First-principles data

Calculations on C₄H₆N₂S₂Ge (No. 59) with HSE06+D3 yield a calculated min. direct gap of 4.646 eV.